Calculated properties

According to r2SCAN, VAl₃ [I4/mmm, tetragonal] (tI8 D0₂₂, shear loading on (001) toward [010], all other stresses relaxed) has an interatomic distance of the most elongated V-Al neighbor pair at 0% applied shear strain of 2.782 angstrom, an interatomic distance of the most elongated V-Al neighbor pair at 1.4% applied shear strain of 2.804 angstrom, an interatomic distance of the most elongated V-Al neighbor pair at 3.5% applied shear strain of 2.840 angstrom, an interatomic distance of the most elongated V-Al neighbor pair at 7% applied shear strain of 2.904 angstrom, an interatomic distance of the most elongated V-Al neighbor pair at 10.5% applied shear strain of 2.975 angstrom and an interatomic distance of the most elongated V-Al neighbor pair at 14% applied shear strain of 3.052 angstrom.